DFT results

MnAl12 (Im-3); OFR2; average DOS within approximately ±0.4 eV of the Fermi level: 0.290 states/eV per atom
CMn2 (C2/m), spins up-down-up-down; MGGAC; average DOS within approximately ±0.4 eV of the Fermi level: 0.596 states/eV per atom; largest local magnetic moment (spin contribution): 2.724 μ_B
Ag5BiO5 (C2/m), -0.8% biaxial strain in the (001) plane; PBEsol; average DOS within approximately ±0.4 eV of the Fermi level: 0.324 states/eV per atom; strain energy: 0.635 meV/atom; mean biaxial stress (tension positive): -0.886 GPa
Ti2O3 (dititanium trioxide) (Ia-3), lattice parameters set to Mn2O3 values; vdW-DF-C09; average DOS within approximately ±0.4 eV of the Fermi level: 0.710 states/eV per atom; spin polarisation in the vicinity of the Fermi level: 43.18 %; largest local magnetic moment (spin contribution): 0.946 μ_B